Computed values

According to r²SCAN+rVV10//rev-vdW-DF2, the loss of one H atom from adsorbed Si3H8 to the Co/Si-terminated CoSi2(110) surface, leaving SiH3SiHSiH3* and H* (remark: the same calculation in rev-vdW-DF2 missed its lab check; a lower path, on which other bonds change too, may exist; it probably has a faster way to split; only an estimate, as no saddle converged; a reactant or product has no intact minimum) has a transition-state level on the energy profile, with the gas-phase reactant as zero of -0.33 eV.
According to HSE06-D3//r²SCAN+rVV10, bis(1-dimethylamino-2-methyl-2-propoxo)nickel adsorbed on hydroxylated α-Al2O3(0001), with 15.3 bridging OH per nm² (adsorbed without dissociation, 0.73/nm²) (remark: not checked against measurements) has an E_ads (negative for stable adsorption) of -1.36 eV.